formula & case & functional & remark & formation energy (against CH4(g) and H2(g)) [eV] & change in adsorption energy from the clean surface (positive if weaker) [eV] \\
\hline
O-precovered Ru(0001) (11.8 O per nm²) with adsorbed CH$_{2}$ & 1.02 nm² cell & RPBE//rev-vdW-DF2 & the same calculation in rev-vdW-DF2 missed its lab check on clean surfaces & 1.89 & 0.94 \\